With DD-r²SCAN, we obtain for the C–vacancy pair (C_Si–Va_Si) in diamond cubic Si (lowest-energy configuration for each charge state) a lowest eigenvalue of the elastic dipole tensor in charge state -1, with the Fermi level at the VBM (positive for lattice expansion) of -35.4 eV, a median eigenvalue of Pij for q = -1 and EF = Ev (positive = lattice expansion) of -18.5 eV and an elastic dipole tensor, max. principal value (q = -1, EF at VBM, > 0 for expansion) of -4.5 eV.
Calculations on Zn at an interstitial site in 4H-SiC (in the lowest-energy configuration along its migration path) with r2SCAN meta-GGA (remark: not checked against measurements) yield a lowest eigenvalue of the elastic dipole tensor in charge state +2, with the Fermi level at the VBM (positive for lattice expansion) of 11.8 eV, a median eigenvalue of Pij for q = +2 and EF = Ev (positive = lattice expansion) of 20.6 eV and an elastic dipole tensor, max. principal value (q = +2, EF at VBM, > 0 for expansion) of 20.6 eV.
Calculations on Pt on Si's site in zinc-blende SiGe [F-43m] (an ordered alloy, in its lowest form at each charge) with DD-r²SCAN (remark: not checked against measurements) yield a lowest eigenvalue of the elastic dipole tensor in charge state +1, with the Fermi level at the VBM (positive for lattice expansion) of -2.3 eV, a median eigenvalue of Pij for q = +1 and EF = Ev (positive = lattice expansion) of -1.5 eV and an elastic dipole tensor, max. principal value (q = +1, EF at VBM, > 0 for expansion) of 6.3 eV.
Calculations on an Al–H defect pair (Al_Hf–Hᵢ) in monoclinic HfO₂ [P2₁/c, #14] (lowest-energy configuration for each charge state) with r2SCAN meta-GGA (remark: not checked against measurements) yield a lowest eigenvalue of the elastic dipole tensor in charge state 0 (positive for lattice expansion) of -10.9 eV, a P2 (q = 0), elastic dipole tensor eigenvalue with P1 ≤ P2 ≤ P3 (positive for expansion) of -3.3 eV and an elastic dipole tensor, max. principal value (q = 0, > 0 for expansion) of 2.4 eV.
Calculations on a N–C defect pair (N_C–Cᵢ) in cubic C [Fd3̄m, #227] (lowest-energy configuration for each charge state) with r2SCAN meta-GGA yield a lowest eigenvalue of the elastic dipole tensor in charge state -1, with the Fermi level at the VBM (positive for lattice expansion) of 8.5 eV, a median eigenvalue of Pij for q = -1 and EF = Ev (positive = lattice expansion) of 12.9 eV and an elastic dipole tensor, max. principal value (q = -1, EF at VBM, > 0 for expansion) of 65.4 eV.
With HSE06 hybrid DFT, we obtain for interstitial K in monoclinic ZrO2 [P21/c] (in the lowest form on its migration path) (remark: a rival form or path lies close; not checked against measurements) a lowest eigenvalue of the elastic dipole tensor in charge state +1, with the Fermi level at the VBM (positive for lattice expansion) of 10.9 eV, a median eigenvalue of Pij for q = +1 and EF = Ev (positive = lattice expansion) of 21.0 eV and an elastic dipole tensor, max. principal value (q = +1, EF at VBM, > 0 for expansion) of 22.2 eV.
With HSE06 hybrid DFT, we obtain for a Ni atom occupying an In lattice site in c-In₂O₃ (lowest-energy configuration for each charge state) (remark: not checked against measurements) a lowest eigenvalue of the elastic dipole tensor in charge state +1, with the Fermi level at the VBM (positive for lattice expansion) of -14.8 eV, a median eigenvalue of Pij for q = +1 and EF = Ev (positive = lattice expansion) of -14.8 eV and an elastic dipole tensor, max. principal value (q = +1, EF at VBM, > 0 for expansion) of -10.6 eV.
With HSE06 hybrid DFT, we obtain for a Mg–vacancy defect pair (Mg_Al–Va_N) in w-AlN (lowest-energy configuration for each charge state) (remark: not checked against measurements) a lowest eigenvalue of the elastic dipole tensor in charge state +2, with the Fermi level at the VBM (positive for lattice expansion) of 8.9 eV, a median eigenvalue of Pij for q = +2 and EF = Ev (positive = lattice expansion) of 11.5 eV and an elastic dipole tensor, max. principal value (q = +2, EF at VBM, > 0 for expansion) of 22.6 eV.
With r2SCAN meta-GGA, we obtain for a Li–H defect pair (Li_Ga–Hᵢ) in beta-Ga₂O₃ (lowest-energy configuration for each charge state) (remark: not checked against measurements) a lowest eigenvalue of the elastic dipole tensor in charge state -1, with the Fermi level at the VBM (positive for lattice expansion) of -0.6 eV, a median eigenvalue of Pij for q = -1 and EF = Ev (positive = lattice expansion) of 1.4 eV and an elastic dipole tensor, max. principal value (q = -1, EF at VBM, > 0 for expansion) of 3.9 eV.
With r2SCAN meta-GGA, we obtain for an O–O defect pair (Oᵢ–Oᵢ) in alpha-Al₂O₃ (lowest-energy configuration for each charge state) (remark: the supercell may bias an open shell's anisotropy; not checked against measurements) a lowest eigenvalue of the elastic dipole tensor in charge state +1, with the Fermi level at the VBM (positive for lattice expansion) of 25.6 eV, a median eigenvalue of Pij for q = +1 and EF = Ev (positive = lattice expansion) of 31.7 eV and an elastic dipole tensor, max. principal value (q = +1, EF at VBM, > 0 for expansion) of 39.4 eV.
Calculations on a Sc atom occupying a Co lattice site in B20 CoSi [P2₁3, #198] with r2SCAN meta-GGA (remark: not checked against measurements) yield a minimum principal component of the elastic dipole tensor (positive = expansive) of 19.5 eV, a middle principal value of the elastic dipole tensor Pij (positive = expands the crystal) of 19.5 eV and a highest principal component of the elastic dipole tensor, P_max (positive for expansion of the host) of 24.9 eV.
Calculations on Al on Ti's site next to F on O's site in anatase TiO2 [I41/amd] (in its lowest form at each charge) with r2SCAN meta-GGA (remark: not checked against measurements) yield a lowest eigenvalue of the elastic dipole tensor in charge state 0 (positive for lattice expansion) of -4.0 eV, a P2 (q = 0), elastic dipole tensor eigenvalue with P1 ≤ P2 ≤ P3 (positive for expansion) of -3.2 eV and an elastic dipole tensor, max. principal value (q = 0, > 0 for expansion) of -3.0 eV.
Calculations on an oxygen–zirconium divacancy (Va_O–Va_Zr) in monoclinic ordered Hf₀.₅Zr₀.₅O₂ [Pc, #7] (ordered alloy, lowest-energy configuration for each charge state) with HSEsol (remark: not checked against measurements) yield a lowest eigenvalue of the elastic dipole tensor in charge state -2, with the Fermi level at the VBM (positive for lattice expansion) of 1.4 eV, a median eigenvalue of Pij for q = -2 and EF = Ev (positive = lattice expansion) of 8.0 eV and an elastic dipole tensor, max. principal value (q = -2, EF at VBM, > 0 for expansion) of 15.5 eV.
Calculations on C at an interstitial site in cubic BN [F4̄3m, #216] (in the lowest-energy configuration along its migration path) with HSE06 hybrid DFT (remark: a rival form or path lies close; not checked against measurements) yield a lowest eigenvalue of the elastic dipole tensor in charge state 0 (positive for lattice expansion) of 12.4 eV, a P2 (q = 0), elastic dipole tensor eigenvalue with P1 ≤ P2 ≤ P3 (positive for expansion) of 28.4 eV and an elastic dipole tensor, max. principal value (q = 0, > 0 for expansion) of 44.9 eV.
Calculations on a P–P defect pair (P_Si–P_Si) in β-Si₃N₄ (lowest-energy configuration for each charge state) with DD-r²SCAN (remark: not checked against measurements) yield a lowest eigenvalue of the elastic dipole tensor in charge state 0 (positive for lattice expansion) of -12.9 eV, a P2 (q = 0), elastic dipole tensor eigenvalue with P1 ≤ P2 ≤ P3 (positive for expansion) of -1.2 eV and an elastic dipole tensor, max. principal value (q = 0, > 0 for expansion) of 5.2 eV.
Calculations on Re on Ta's site in theta-TaN [P-6m2] with DFT (PBEsol) (remark: not checked against measurements) yield a minimum principal component of the elastic dipole tensor (positive = expansive) of -7.0 eV, a middle principal value of the elastic dipole tensor Pij (positive = expands the crystal) of -4.2 eV and a highest principal component of the elastic dipole tensor, P_max (positive for expansion of the host) of -4.2 eV.